Calculated properties

Formula & Symmetry & Functional & Electronic permittivity by r2SCAN \\
\hline
ThAl2SrO6 & I4/mmm & r2SCAN & 4.06 \\
GeSi8C9 & P3m1 & r2SCAN & 6.71 \\
ZrCa2O4 & Pbam & r2SCAN & 3.83 \\
Li3LuO3 & P21/m & r2SCAN & 3.33 \\